Computed values

Calculations on a slab model of the orthorhombic Pca21 ZrO₂ (010) surface (free-standing, 7 cation layers) (polar axis [001], no adsorbates) with r2SCAN+rVV10 (remark: not checked against measurements; the k-mesh can miss a band edge) yield an electron affinity (EA) from the bulk conduction band minimum, higher-vacuum-level face of 3.31 eV and an electron affinity χ of the lower-E_vac face, referenced to the bulk conduction band minimum of 3.18 eV.

Calculations on a free-standing (001) film of 4 cation layers cut from polar orthorhombic (Pca21) Hf0.5Zr0.5O2 (polar axis c, Hf and Zr in alternate planes, with 2 H2O taken up on each face and 1 × (H⁺ taken off on the positive face and H⁺ added on the negative face) per 26 Å² cell) with HSE06 on r2SCAN+rVV10 geometries (remark: not checked against measurements; sensitive to the arrangement of H; the k-mesh can miss a band edge) yield a bulk-referenced electron affinity (positive polarization face) of 1.11 eV and a χ (bulk CBM, P⁻ surface) of 0.62 eV.

Calculations on a freestanding (001)-oriented monoclinic HfO₂ (P21/c) thin film with a thickness of 4 cation layers (2 F in place of one O, substitution density 2 per 26 Å² on each surface) with HSE06 on r2SCAN+rVV10 geometries (remark: not checked against measurements; the k-mesh can miss a band edge) yield an electron affinity (EA) based on the bulk conduction band edge, averaged over the top and bottom surfaces of 4.70 eV.

With one-shot HSE06 on r2SCAN+rVV10 orbitals and geometries, we obtain for an isolated TiO₂(101) slab of 2 cation layers cleaved from bulk anatase (I41/amd) (clean surface) (remark: not checked against measurements; one-shot gaps come out too wide in this compound; the k-mesh can miss a band edge) an electron affinity (EA) based on the bulk conduction band edge, averaged over the top and bottom surfaces of 4.17 eV.

Calculations on a free-standing (110) film of 10 cation layers cut from zinc blende (F-43m) AlN (Miller indices referred to a 4.4 × 4.4 × 4.4 Å cell, 2×2 surface cell, 3 HF adsorbed per 54 Å² cell on each surface) with r2SCAN+rVV10 (remark: not checked against measurements; sensitive to the arrangement of H; the k-mesh can miss a band edge) yield an electron affinity (EA) based on the bulk conduction band edge, averaged over the top and bottom surfaces of 4.11 eV.

Calculations on a free-standing α-Ga₂O₃(112̄0) slab (corundum, R3̄c) with 5 cation layers (indices based on a 5.0 × 5.0 × 13.4 Å unit cell, bare surfaces) with r2SCAN+rVV10 (remark: not checked against measurements; the k-mesh can miss a band edge) yield an electron affinity (EA) based on the bulk conduction band edge, averaged over the top and bottom surfaces of 4.89 eV.